First-principles data

1. ruthenium metal (Ru) (P63/mmc), F-H complex (off-center substitutional F at the Ru site, interstitial H), 96-site supercell, F–H distance 2.23 Å, no shared host neighbors, F coordinated by 3 Ru and H by 5 Ru: r²SCAN shortest H-Ru distance 1.92 Å